Calculated properties

Q: What does hybrid DFT (HSE06) give for Ge2Sb4SeTe7 [Pm] (+1.12% shear strain between [010] and [001])?
A: The calculated lowest direct bandgap is 0.387 eV.

Q: What does hybrid DFT (HSE06) give for Pb5S2SeTe2 [I4mm] (P = 2 GPa)?
A: The calculated lowest direct bandgap is 0.675 eV.

Task: estimate the DD-r²SCANH result for Ta4Li3CsO12 [Im-3].
Answer: calculated lowest direct bandgap 4.242 eV

Task: estimate the r²SCAN+rVV10 result for thiourea [P21212] (P = 0.5 GPa).
Answer: calculated lowest direct bandgap 3.899 eV